Computed values

At the DFT (PBEsol) level, a two-dimensional structure of CrTiBr₃Cl₃ (remark: doubtful: the cell and its end members may not have kept one structure) shows a mixing enthalpy ΔH_mix with respect to TiCrCl₆ and TiCrBr₆ in the same 2D structure of 1.086 meV/atom.
At the BLYP level, the point defect Au_Cd (next to 1 S and 3 Se) in Zn₂Cd₂S₃Se in P3m1 (substituted fraction x = 1/8) (remark: doubtful: the moment doesn't fit the electron count, so bands are partly filled on this k-mesh) shows a calculated maximum gap around the Fermi energy of 0.533 eV and a calculated occupied-unoccupied gap of 0.000 eV.
According to MACE-MPA-0 (machine-learned potential), NbTiO₄ in Cmmm has a mean atomic volume of 11.5 Å3/atom.
At the PBE+D3(BJ) level, Al₂TeSe in R3m shows a unit cell dimension a of 3.901 Å, a lattice constant c of 24.93 Å, a mass density of 3.950 g/cm3, a mean nearest-neighbour distance of 2.549 Å and a mean interlayer distance of 8.309 Å.
At the HSE06@PBE level, the (10-10) surface of In3Al3SbP2As3 in P31m (12.4 Å film) shows a calculated bandgap of 1.73 eV.
According to DFT (PBEsol), a chalcopyrite CdGeP₂(110) slab (4.0-Å-thick slab) has an ionization potential (IP) of 5.66 eV.
At the DFT (PBE) level, the point defect Zn_Mg (q = 0) in Zn₃MgO₄ in P3m1 (pure-element reservoirs, 32-atom supercell) shows a defect formation enthalpy ΔHf of 2.38 eV.
According to RPBE, the (110) surface of B2 FeRh in Pm-3m (10.5 Å film) (remark: doubtful: it includes the strain energy of another functional's geometry) has a surface energy σ of 1.79 J/m^2.
According to hybrid DFT (HSE06), the point defect Ge_Sb (site 5 of 5) in BiSb₅Te₆ in P3m1 (dopant: Ge, 6.67%) (remark: doubtful) has a net spin magnetisation per cell of 0.500 μ_B and a largest local spin magnetic moment μ_spin of 0.065 μ_B.
At the rSCAN level, an Al₃NPAs(11-20) slab in P3m1 (7.3-Å-thick slab) shows an ionization potential (IP) of 5.56 eV.
According to DFT (PBEsol), hcp Zn in P6₃/mmc has an electronic density of states near the Fermi level (within about 0.2 eV) of 0.193 states/eV per atom and an average Fermi velocity of 14.72 10⁵ m/s.
At the DFT (PBEsol) level, the (110) surface of FeCoPd in I4mm (3.9 Å film) shows a workfunction of 4.84 eV.
At the DFT (PBE) level, the point defect Vac_Mo (q = 0) in MoWS₃Se in Cm (pure-element reservoirs, 36-atom supercell) (remark: doubtful: it includes the strain energy of another functional's geometry) shows a defect formation enthalpy ΔHf of 6.18 eV.
At the DFT (PBEsol) level, the point defect Zr_Ti (q = 0) in TiZr₂HfN₄ in R3m (pure-element reservoirs, 32-atom supercell) shows a defect formation enthalpy ΔHf of -0.03 eV.
At the DFT (PBE) level, the point defect O_N (site 2 of 2) in Zr₄CN₃ in Cmmm (substituted fraction x = 1/12) shows a substitutional energy of -1.75 eV.
According to DFT (PBEsol), the (11-20) surface of Na2LiSbO4 in P-6m2 (7.2 Å film) has a mean nearest-neighbour distance of 1.978 Å, a geometric slab thickness excluding atomic radii of 6.834 Å and a minimum atomic pair distance r_min of 1.810 Å.